[PBE] L12 Ni3Si, with the lattice vectors of Ni3Ge: mean nearest-neighbor separation = 2.530 Å, average nearest-neighbor distance at the 12-coordinate Si site = 2.530 Å
[PBEsol] ordered In0.75Ga0.25As in #25, +2% (001) biaxial strain, out-of-plane dimension fixed: mean nearest-neighbor separation = 2.585 Å, shortest Ga–X distance (X in the first shell) = 2.508 Å, longest Ga–neighbour distance in the first coordination sphere = 2.549 Å
[PBE] BaYAs in I4/mmm, +2% biaxial strain in the (110) plane, other dimensions held: mean nearest-neighbor separation = 2.976 Å, shortest As–X distance (X in the first shell) = 2.888 Å, longest As–neighbour distance in the first coordination sphere = 3.547 Å
[PBEsol] tantalum tin selenide (Ta3SnSe6) in #193, with the lattice vectors of Ta3SnS6: mean nearest-neighbor separation = 2.561 Å, average nearest-neighbor distance at the 3-coordinate Se site = 2.554 Å
[LDA] zinc-blende AlP, strained +2.25% in shear between [110] and [001]: mean nearest-neighbor separation = 2.344 Å, shortest P–X distance (X in the first shell) = 2.344 Å, longest P–neighbour distance in the first coordination sphere = 2.363 Å
[PBE] Ge3HfO8 in #65, with the lattice vectors of HfTi3O8: mean nearest-neighbor separation = 1.959 Å, average nearest-neighbor distance at the 6-coordinate Ge site = 1.977 Å
[PBEsol] PtSTe, 2D sheet: mean nearest-neighbor separation = 2.525 Å
[LDA] half-Heusler AuLiSb, +3% axial strain along [110] at fixed cross-section: mean nearest-neighbor separation = 2.733 Å, shortest Sb–X distance (X in the first shell) = 2.731 Å, longest Sb–neighbour distance in the first coordination sphere = 2.749 Å
[PBEsol] Fe2PSbSe6, 2D sheet, under an in-plane biaxial strain of +3%: mean nearest-neighbor separation = 2.341 Å, thickness t measured between outermost atomic centres = 3.222 Å, shortest Sb–X distance (X in the first shell) = 2.567 Å, longest Sb–neighbour distance in the first coordination sphere = 2.762 Å
[r²SCAN] SiO2 in I4/mmm, -3% uniaxial strain along [100], other dimensions held: mean nearest-neighbor separation = 1.596 Å, shortest Si–X distance (X in the first shell) = 1.593 Å, longest Si–neighbour distance in the first coordination sphere = 1.603 Å
[r²SCAN] ordered Zr0.25Hf0.75O2 in #71, with the lattice vectors of ZrTi3O8: mean nearest-neighbor separation = 1.991 Å, average nearest-neighbor distance at the 6-coordinate Hf site = 1.997 Å
[rev-vdW-DF2] niobium tungsten telluride (NbWTe4) in #187, -3% (0001) biaxial strain, out-of-plane dimension fixed: mean nearest-neighbor separation = 2.758 Å, shortest W–X distance (X in the first shell) = 2.735 Å, longest W–neighbour distance in the first coordination sphere = 2.735 Å